First-principles data

Formula & Symmetry & Case & Functional & Remark & Result \\
\hline
YAG (YAG) & - & $\mathrm{Cl_{O}}$ defect & DD-RSH-CAM & a lower state may be missing; a charge may not be stable; the host's gap may be too wide; this method missed its lab check & transition level above valence band (+1/0) 7.21 eV; transition level below conduction band (+1/0) 0.88 eV \\
rhombohedral barium titanate & - & $\mathrm{C_{i}}$ defect & r2SCAN with HSE06 band edges & a lower state may be missing; the host's gap is unsure & transition level above valence band (+4/+2) 2.61 eV; transition level below conduction band (+4/+2) 1.35 eV; transition level above valence band (+2/-1) 3.09 eV; transition level below conduction band (+2/-1) 0.87 eV; transition level above valence band (-1/-2) 3.44 eV; transition level below conduction band (-1/-2) 0.52 eV \\
HfSiO4 & I41/amd & vacancy of Hf, net spin 1 μB at charge +1 and 0 μB at charge 0 & DD-r2SCAN & - & transition level above valence band (+1/0) 1.80 eV; transition level below conduction band (+1/0) 6.79 eV \\
Ge vacancy in free-standing puckered monolayer GeSe & - & - & dielectric-dependent range-separated hybrid r2SCAN & an unsure charge correction; such values missed their lab check & transition level above valence band (0/-2) 1.46 eV; transition level below conduction band (0/-2) 1.19 eV; transition level relative to the vacuum level (0/-2) -4.05 eV \\
Ga substitutional at the S site of freestanding single-layer GaS & - & - & HSE06 & the defect holds the carrier little better than the perfect sheet does; the same atoms are lower as another defect; such values missed their lab check & transition level above valence band (+2/+1) -0.22 eV; transition level below conduction band (+2/+1) 3.46 eV; transition level relative to the vacuum level (+2/+1) -6.99 eV \\
3R-MoS2 & R3m & Cl on S's site, on the 3a site with 3 Mo neighbours at a mean 2.40 Å & HSE06 & this method missed its lab check & transition level above valence band (+1/0) 0.85 eV; transition level below conduction band (+1/0) 0.49 eV \\
single N-for-Zr substitution in a free-standing monolayer of beta-ZrNCl & - & - & dielectric-dependent range-separated hybrid r2SCAN & the defect holds the carrier little better than the perfect sheet does; such values missed their lab check & transition level above valence band (+2/+1) 0.16 eV; transition level below conduction band (+2/+1) 3.72 eV; transition level relative to the vacuum level (+2/+1) -7.81 eV \\
HfO2 & Pca21 & W on Hf's site, in its lowest form at each charge & r2SCAN & not checked against measurements & transition level above valence band (+1/0) 2.74 eV; pressure coefficient of the transition level's height above the valence band (+1/0) 12 meV/GPa; pressure coefficient of the transition level's depth below the conduction band (+1/0) -1 meV/GPa \\
alpha-germanium telluride & - & $\mathrm{B_{i}}$ defect & DD-RSH-CAM & a lower state may be missing; spin-orbit coupling matters here, and is left out; a charge may not be stable; this method missed its lab check & transition level above valence band (-2/-3) 0.34 eV; transition level below conduction band (-2/-3) 0.20 eV \\
zincblende indium phosphide & - & $\mathrm{Sn_{In}}$ defect & DD-RSH-CAM + a hydrogenic model with r2SCAN's band mass & this method missed its lab check & transition level above valence band (+1/0) 1.45 eV; transition level below conduction band (+1/0) 0.00 eV \\
alpha-SnO & P4/nmm & Re on Sn's site & DD-RSH-CAM & an unsure finite-size correction; spin-orbit coupling matters here, and is left out; less sure for a partly filled d or f shell; the host's gap may be too wide; this method missed its lab check & transition level above valence band (+1/0) 0.20 eV; transition level below conduction band (+1/0) 0.30 eV \\
zincblende cadmium sulfide & F$\bar{4}$3m & $\mathrm{Mg_{Cd}}$ defect & DD-RSH-CAM & a charge may not be stable & transition level above valence band (+2/0) 0.12 eV; transition level below conduction band (+2/0) 2.56 eV \\